Pt4Fe2MoCu (#123) by PBEsol -> V/N 14 Å³ per atom
La2Ni4GeSb3 (P-4m2) by mBEEF -> V/N 19 Å³ per atom
GaAu2PdSc4 (#166) by r2SCAN -> V/N 19 Å³ per atom
Ni3Au2CoSi6 (#99) by MACE-MPA-0 (machine-learned potential) (remark: doubtful: it relaxed to a cell whose proportions differ from the given one's by over 8%) -> V/N 13 Å³ per atom
CN (#58) by HSE03 -> V/N 6 Å³ per atom
In3Zr (#139) by r2SCAN -> V/N 22 Å³ per atom
AuTl2K3O2Te (#115) by HSE06 -> V/N 30 Å³ per atom
CoRu4Zr5 (#123), external pressure of 3 GPa by PBEsol -> V/N 16 Å³ per atom
MoMg3N3 (#63), (001) in-plane biaxial strain of +0.8% by PBEsol -> V/N 12 Å³ per atom
TaP (#109), uniaxial strain ε = -1% along [001] by PET-OMAD-S+D3(BJ) (machine-learned potential) -> V/N 15 Å³ per atom
Pb5C2Ge3 (#160) by PET-OMAD-S (machine-learned potential) -> V/N 26 Å³ per atom
Pb2SeS (#123), (001) in-plane biaxial strain of +1.5% by PBEsol -> V/N 28 Å³ per atom
In2TeSe (Fmmm), -1.5% biaxial strain in the (010) plane by HSE06 -> V/N 30 Å³ per atom
Ni3Co3W2 (#155), (0001) in-plane biaxial strain of +1.5% by r2SCAN -> V/N 12 Å³ per atom
Al5Ru2Ni2Si3 (#42) by r2SCAN -> V/N 15 Å³ per atom
Ag4Au3 (#71) by EAM (force field) -> V/N 17 Å³ per atom